Simulation summary

amorphous InGaZnO4 of low density (4.75 g/cm³), In atom (neighbours O at 2.01, 2.02, 2.16 and 2.63 Å; nearest metal Ga at 2.81 Å; 2.08 Å from the defect) at an O vacancy (charge +1; the missing O was bonded to 2 In and 1 Ga; nearest metals Ga at 1.8 Å, In at 2.1 Å, Zn at 3.3 Å, In at 3.5 Å and In at 3.7 Å); DFT (r2SCAN) (remark: not checked against measurements; a learned potential made the glass; this method's Ga and In couplings were 30 to 70% too small in two measured radicals; the isotropic part lacks core polarization; this form is never the stable one in HSE06); ¹¹⁵In isotropic hyperfine coupling constant 1276 MHz; weakest principal hyperfine coupling to the indium-115 nucleus 1207 MHz; second-strongest principal hyperfine coupling to the indium-115 nucleus 1212 MHz; ¹¹⁵In A-tensor principal value (largest by absolute value) 1409 MHz